Calculated properties

Mn4GaAl (space group P-1)
functional: r2SCAN
one-dimensional rms displacement of Mn atoms at 298 K: 0.084 angstrom
one-dimensional rms displacement of Ga atoms at 298 K: 0.085 angstrom
one-dimensional rms displacement of Al atoms at 298 K: 0.084 angstrom

PbAc$_{3}$Ga$_{5}$O$_{14}$ (space group P321, #150)
functional: r2SCAN
one-dimensional rms displacement of Pb atoms at 298 K: 0.073 angstrom
one-dimensional rms displacement of Ga atoms at 298 K: 0.078 angstrom
one-dimensional rms displacement of Ac atoms at 298 K: 0.079 angstrom
one-dimensional rms displacement of O atoms at 298 K: 0.104 angstrom